Computed values

Formula & Space group & System & Functional & Remark & CBM depth below vacuum [eV] \\
\hline
Ga5N2P2Sb & R3m & (11-20) surface, 3.6 Å film & BEEF-vdW & - & 3.65 \\
NbO2 & P2_1/c & (001) face, slab thickness = 5.1 Å & vdW-DF-cx & - & 4.19 \\
CdSn2O2Br2 & C2/m & two-dimensional crystal, N = 2 layers & r2SCAN+rVV10 & - & 3.55 \\
CsBiSTe & R3m & (11-20) face, slab thickness = 8.7 Å & DFT (PBEsol) & - & 2.53 \\
BiSb2GaSe6 & - & neutral Sb vacancy (5-fold site) in a sheet, 20-atom cell & DFT-LDA & doubtful & 5.51 \\
Ag4SiSe4 & Cm & (010) face, slab thickness = 17.6 Å & r2SCAN+D3(BJ) & - & 5.29 \\
Mg3S2Se & Cc & (010) face, slab thickness = 6.1 Å & DFT (PBEsol) & - & 3.20 \\
Ba2TeH2 & I4/mmm & (100) surface, 13.0 Å film & vdW-DF3-opt2 & - & 2.33 \\
NiSiSe & Pca2_1 & (010) face, slab thickness = 11.4 Å & BEEF-vdW & - & 5.30 \\
NaO2Cl & C2/c & (100) face, slab thickness = 11.6 Å & HISS & - & 1.29 \\
InAl2N3 & Imm2 & (100) face, slab thickness = 9.6 Å & HISS & - & 3.21 \\
CdHg4Se2Te3 & I-4m2 & (100) face, slab thickness = 4.5 Å & r2SCAN+D4 & - & 4.04 \\